First-principles data

an isolated pair of neutral Ta and Pb atoms, lowest electronic state found, relative to the separate atoms by scalar-relativistic ωB97M-V (remark: not checked against measurements; lacks spin-orbit coupling, which matters here) => interatomic potential at 2 Å 3.991 eV, interatomic potential at 2.2 Å 0.469 eV, interatomic potential at 2.4 Å -0.985 eV